rhombohedral F6SnZn (R-3, rhombohedral), +3% (0001) biaxial strain; PBEsol; frequency of the lowest Γ-point optical mode (negative values denote imaginary frequencies) 85.67 cm-1; orientationally averaged electronic relative permittivity ε_r,∞ 2.347; static refractive index n(0) averaged over directions 1.532; birefringence (n_e − n_o) 0.005
tetragonal OSTe2Zn4 (P-42m, tetragonal); r2SCAN; D_calc 5.504 g/cm³; mean nearest-neighbor separation 2.248 angstrom; unit-cell parameter a 5.592 angstrom; c 5.449 angstrom; mean S–neighbor distance (4 nearest neighbors) 2.409 angstrom; mean Te–neighbor distance (4 nearest neighbors) 2.594 angstrom
tetragonal NaO2Tb (I41/amd, tetragonal), -1% (001) biaxial strain; PET-OMat-S (machine-learned potential); E_strain 1.951 meV per atom; direction-averaged in-plane stress σ_ip (positive for tension) -2.224 GPa
tetragonal Au2Ti3W (P4/mmm, tetragonal); PBEsol (remark: doubtful); net magnetization 0.13 μB/atom
trigonal CN2Nb2Ti (P3m1, trigonal); PET-OMat-S (machine-learned potential); elastic tensor component C44 89.09 GPa; Voigt-Reuss-Hill Poisson ratio ν_VRH 0.278; v_L (polycrystal) 8.081 km s⁻¹; v_t (polycrystal) 4.481 km s⁻¹; Debye temperature from elastic constants 668.8 K
hexagonal AgAuK2Te2 (P-6m2, hexagonal); MACE-MPA-0 (machine-learned potential); Voigt–Reuss–Hill shear modulus 12.12 GPa; isotropic Young's modulus in the Voigt–Reuss–Hill (VRH) scheme 31.01 GPa; elastic tensor component C11 70.14 GPa; elastic tensor component C12 36.83 GPa; elastic tensor component C13 5.80 GPa; elastic tensor component C33 22.21 GPa
rhombohedral BrCl2K (R-3m, rhombohedral); HSE06 (remark: without LO-TO splitting); highest Γ-point phonon frequency 283 cm-1
tetragonal Ba2RhRuSn2 (P-4m2, tetragonal); AM05+SOC (remark: doubtful: it includes the strain energy of another functional's geometry); formation enthalpy -0.43 eV atom⁻¹
monoclinic F2SeTeY2 (C2/m, monoclinic), -0.5% (010) biaxial strain; MACE-MPA-0 (machine-learned potential); V/N 23.5 Å³/atom
InHOSe (P21/m), on the lattice of LuHOSe; HSE06; calculated band gap 0.65 eV
cubic AlMgPt6 (Fm-3m, cubic); r2SCAN; V/N 14.9 Å³/atom
BaSi6N8O (Imm2), -3.6% biaxial strain in the (001) plane; HSE06; calculated band gap 5.58 eV
hexagonal AuBa (P63/mmc, hexagonal); r2SCAN (remark: doubtful); phonon resistivity ρ_ph perpendicular to c at T = 300 K 47.61 uOhm cm; electron-phonon coupling strength λ 0.353; electronic MFP λ_e (T = 300 K) 7.684 nm
monoclinic Ge2HfNbTaZr (C2/c, monoclinic); AM05; electronic density of states near the Fermi level (within about 0.4 eV) 0.510 states/eV per atom
orthorhombic CdHg2Te4Zn (Pmm2, orthorhombic); PBEsol+D3; frequency of the lowest Γ-point optical mode (negative values denote imaginary frequencies) 13.24 cm-1
Ba2CaPbS4 (P2/m); HSE06 (remark: doubtful); direction-averaged hole mass m_h (harmonic mean) 0.562 m₀
rhombohedral RbRhSe2 (R-3m, rhombohedral); HSE06; calculated lowest direct bandgap 1.884 eV
cubic IrMoNbTi (F-43m, cubic); HSE06; formation enthalpy -0.66 eV atom⁻¹
cubic CdPd7 (Fm-3m, cubic); PBEsol; calculated band gap 0.00 eV
cubic Cu4HfZr (F-43m, cubic); r2SCAN; D_calc 9.870 g/cm³; mean nearest-neighbor separation 2.640 angstrom; unit-cell parameter a 7.064 angstrom; mean bond length between the Cu site and its 6 nearest neighbours 2.498 angstrom
orthorhombic AuBa2Mg (Amm2, orthorhombic); r2SCAN; unit-cell parameter a 4.844 angstrom; unit-cell edge length b 5.006 angstrom; c 12.71 angstrom; D_calc 5.345 g/cm³; mean nearest-neighbor separation 3.163 angstrom
Sc3ZrO (Pm-3m); OFR2; calculated band gap 0.00 eV
rhombohedral GaLiNiSr (R3m, rhombohedral); HSE06; calculated band gap 0.00 eV
yuanjiangite (AuSn), +2.4% (0001) biaxial strain; HSE06; frequency of the lowest Γ-point optical mode (negative values denote imaginary frequencies) 41.57 cm-1
tetragonal CuPtW (I4mm, tetragonal); HSE06; V/N 14.1 Å³/atom
NaCl-type CHf; MS2; formation enthalpy -0.98 eV atom⁻¹; vs experiment: formation enthalpy -230.1 kJ/mol (298 K)
wurtz-stannite Ag2S4SiZn, -2% (001) biaxial strain; SCAN+rVV10; calculated lowest direct bandgap 1.787 eV; vs experiment: unstrained Ag2S4SiZn (Pc): optical gap 3.28 eV
cubic BaSnSr (F-43m, cubic); TASK; calculated band gap 1.03 eV
trigonal FRuTe (P3m1, trigonal); PBEsol (remark: doubtful: the run may have ended in a false, metastable or unconverged electronic or spin state); calculated band gap 0.00 eV
Ta2NbW5 (P-4m2); SevenNet-l3i5 (machine-learned potential); formation enthalpy -0.13 eV atom⁻¹
tetragonal Te2Ti3 (I4/mmm, tetragonal); r2SCAN+D3(BJ); electronic density of states near the Fermi level (within about 0.4 eV) 0.766 states/eV per atom
orthorhombic Se3Ti (Cmcm, orthorhombic); r2SCAN+D3(BJ); V/N 21.9 Å³/atom